First-principles data

When CH3CH(CH3)NCHCHNC(CH3)CH3 adsorbed on Ni/Si-terminated NiSi(111) is calculated with optB88-vdW//rev-vdW-DF2 (remark: the same calculation in rev-vdW-DF2 missed its lab check; the surface itself rearranges), the E_form (ref. CH4(g), NH3(g), H2(g)) is 5.53 eV.
When NH2 adsorbed on Ru(0001) precovered with 1.3 (EtCp) per nm² (1.59 nm² cell) is calculated with RPBE//rev-vdW-DF2 (remark: the same calculation in rev-vdW-DF2 missed its lab check on clean surfaces), the ΔEf [NH3(g)/H2(g) reference] is -0.29 eV.
We ran RPBE//rev-vdW-DF2 on MoO(CH3)Cl2 on the (110) surface of molybdenum (remark: the same calculation in rev-vdW-DF2 missed its lab check; a bond is so stretched that an adsorbate may be little more than its pieces; some starts fell apart, so it may be short-lived) and found that its ΔE_form, energy zero set by solid Mo and CH4, HCl, H2O and H2 gases is -2.11 eV.
When SiHCH3 on the (110) surface of tungsten is calculated with RPBE//rev-vdW-DF2 (remark: the same calculation in rev-vdW-DF2 missed its lab check; some starts fell apart, so it may be short-lived), the E_form (ref. CH4(g), SiH4(g), H2(g)) is -1.31 eV.
We ran HISS on O_i point defect near the interface of a-HfO2 on a-InGaZn4O7 (3.1 Å into the amorphous InGaZn4O7 from interface 1, bonded to 1 Ga + 1 In + 2 Zn at charge 0, bonded to 1 Ga + 1 In + 2 Zn at charge -2, Fermi level at the VBM of amorphous InGaZn4O7, against O2 molecules) (remark: one site in one model; includes a wider rearrangement of the stack; not checked against measurements) and found that its ΔHf (q = 0) is 0.36 eV, its ΔHf (q = -1) is 3.25 eV and its ΔHf (q = -2) is 5.36 eV.
When H interstitial near the nitrided SiO2/4H-SiC interface on the polar faces (1.0 Å into the 4H-SiC from interface 1, the Si face, (0001), of 4H-SiC against nitrided SiO2, bonded to 1 C + 1 Si at charge +1, bonded to 2 Si at charge -1, Fermi level at the VBM of 4H-SiC, against H2 molecules) is calculated with HISS (remark: one site in one model; not checked against measurements), the ΔHf (q = +1) is -0.16 eV and the ΔHf (q = 0) is 2.38 eV.
We ran RPBE//rev-vdW-DF2 on WO adsorbate on the silicon-terminated (112) face of tetragonal-phase WSi2 (remark: the same calculation in rev-vdW-DF2 missed its lab check) and found that its ΔEf (vs. W(s), H2O(g), H2(g)) is -0.45 eV.
We ran optB88-vdW//rev-vdW-DF2 on atomic H adsorbed on Al-terminated θ-CuAl2(001) precovered with 10.9 O per nm² (1.46 nm² surface supercell) (remark: the same calculation in rev-vdW-DF2 missed its lab check on clean surfaces; the surface itself rearranges; the layer has a lower arrangement that the search missed; may include a further rebuilding of the surface) and found that its formation energy relative to H2(g) is -0.30 eV and its change in adsorbate binding energy from the clean surface (positive = weakened, negative = strengthened) is -0.16 eV.
When oxygen vacancy near the a-Al2O3/a-InGaZnO4 interface (a-InGaZnO4 side, 5.1 Å from interface 2, local coordination 2 In + 2 Zn, Fermi level at the valence band maximum of a-InGaZnO4, O2 molecule reference) is calculated with HSE (remark: one site in one model; not converged with the cell's size; not checked against measurements), the ΔHf (q = +1) is 1.11 eV and the ΔHf (q = 0) is 3.13 eV.
When H_i near the SiO2/Si0.5Ge0.5(001) interface, Si0.5Ge0.5 strained to Si (8.4 Å into the Si0.5Ge0.5 from interface 1, bonded to 1 Ge + 1 Si at charge +1, bonded to 1 Si at charge -1, Fermi level at the VBM of Si0.5Ge0.5, against H2 molecules) is calculated with r²SCAN (remark: one site in one model; not checked against measurements), the ΔHf (q = +1) is 1.49 eV, the ΔHf (q = 0) is 1.74 eV and the ΔHf (q = -1) is 1.57 eV.
We ran RPBE//rev-vdW-DF2 on CH3C(CH)N* on Si-terminated CoSi2(111) (remark: the same calculation in rev-vdW-DF2 missed its lab check) and found that its E_form (ref. CH4(g), NH3(g), H2(g)) is 4.02 eV.
When F on O's site in amorphous In-Ga-Zn oxide (In:Ga:Zn = 4:2:3) (at an O site originally bonded to Zn at 2.08 Å, In at 2.11 Å, In at 2.18 Å, In at 2.21 Å, Fermi level at the conduction band minimum, against ½F2 and ½O2) is calculated with HISS (remark: a learned potential made the glass; not checked against measurements; one site in one model), the charged-state formation energy (q = +1) is -0.82 eV and the charged-state formation energy (q = -1) is 0.65 eV.
We ran HSE on a substitutional chlorine impurity (Cl_O) in amorphous In-Ga-Zn-O of composition In:Ga:Zn = 5:1:6 (O site, original bond lengths 1.82 Å (Ga), 2.13 Å (In), 2.19 Å (In), Fermi energy at the CBM, relative to ½Cl2 and ½O2) (remark: a learned potential made the glass; not checked against measurements; one site in one model) and found that its charged-state formation energy (q = +1) is 1.39 eV.
When CCHCH2CCCHC on the (111) surface of iridium is calculated with rev-vdW-DF2 (remark: this method missed its lab check), the ΔEf [CH4(g)/H2(g) reference] is 6.92 eV.
We ran rev-vdW-DF2 on CH3C(C)CH3* on Al-terminated Al3Ti(110) (remark: this method missed its lab check) and found that its ΔEf [CH4(g)/H2(g) reference] is 3.36 eV.
We ran rev-vdW-DF2 on Al/Ir-terminated IrAl(110) with adsorbed CH2OH (remark: this method missed its lab check) and found that its E_form (ref. CH4(g), H2O(g), H2(g)) is 0.71 eV.
When a substitutional nitrogen impurity (N_O) in amorphous In-Ga-Zn-O of composition In:Ga:Zn = 3:1:2 (for EF at the conduction band minimum and ½N2 and ½O2 reservoirs, at the oxygen site formerly bound to indium at 2.07, 2.13 and 2.15 Å) is calculated with DD-PBE0 (remark: a learned potential made the glass; not checked against measurements, and a related check on crystals missed; one site in one model; includes a lasting rearrangement of the glass), the charged-state formation energy (q = +1) is 5.52 eV.
When the N2 interstitial in amorphous In-Ga oxide with a cation ratio of In:Ga = 2:1 (void-adjacent site where it sits as molecular N2 in charge state 0, neither N bonded to a metal, EF at the CBM, relative to N2 gas) is calculated with HISS (remark: a learned potential made the glass; not checked against measurements; without dispersion; one site in one model), the charged-state formation energy (q = 0) is 2.27 eV.
We ran HSE06 (relaxed in HSE06) on a substitutional nitrogen impurity (N_O) in an amorphous oxide of In and Zn in the atomic ratio 1:1 (for EF at the conduction band minimum and ½N2 and ½O2 reservoirs, at the oxygen site formerly bound to zinc at 1.86 and 1.88 Å and indium at 2.07 Å) (remark: a learned potential made the glass; not checked against measurements, and a related check on crystals missed; one site in one model) and found that its charged-state formation energy (q = +1) is 5.17 eV and its charged-state formation energy (q = 0) is 4.32 eV.
We ran DD-PBE0 on a substitutional nitrogen impurity (N_O) in amorphous In-Ga-Zn-O of composition In:Ga:Zn = 1:1:2 (O site originally coordinated by Zn (1.97 Å) and three In (2.12, 2.17, 2.30 Å), EF at the CBM, referenced to ½N2 and ½O2) (remark: a learned potential made the glass; not checked against measurements, and a related check on crystals missed; one site in one model) and found that its charged-state formation energy (q = +1) is 6.09 eV and its charged-state formation energy (q = -1) is 3.27 eV.
When interstitial oxygen in amorphous indium gallium zinc oxide (In:Ga:Zn = 1:4:1) (where, in charge state 0, a peroxide bond joins an O with 1.95 and 2.09 Å bonds to Ga and an O with 1.92 and 1.96 Å bonds to Ga, EF at the conduction band bottom, referenced to half the energy of O2) is calculated with r²SCAN (remark: a learned potential made the glass; not checked against measurements, and a related check on crystals missed; a single hole may be bound too weakly; one site in one model), the charged-state formation energy (q = -1) is -0.08 eV.
We ran HSE06 (relaxed in HSE06) on an O vacancy holding one H in amorphous In-Ga-Zn oxide (In:Ga:Zn = 4:1:1) (mean over sites, Fermi level at the conduction band minimum, against ½O2 and ½H2) (remark: a learned potential made the glass; not checked against measurements) and found that its charged-state formation energy (q = +1) is 2.96 eV.
When O interstitial defect in amorphous In2O3 (at a site where it rests at charge 0 as a peroxide ion, with O bonded to In at 2.13 Å, In at 2.32 Å, and O bonded to In at 2.18 Å, In at 2.20 Å, In at 2.47 Å, Fermi level at the conduction band minimum, against ½O2) is calculated with HSE (remark: a learned potential made the glass; not checked against measurements, and a related check on crystals missed; one site in one model), the charged-state formation energy (q = 0) is 1.20 eV and the charged-state formation energy (q = -2) is -0.74 eV.
We ran DD-PBE0 on interstitial oxygen in low-density amorphous InGaZnO4 (4.75 g/cm³) (at a site where it rests at charge 0 as a peroxide ion, with O bonded to Ga at 1.90 Å, In at 2.28 Å, and O bonded to Zn at 2.15 Å, In at 2.25 Å, In at 2.26 Å, Fermi level at the conduction band minimum, against ½O2) (remark: a learned potential made the glass; not checked against measurements, and a related check on crystals missed; a single hole may be bound too weakly; one site in one model) and found that its charged-state formation energy (q = -1) is -0.45 eV.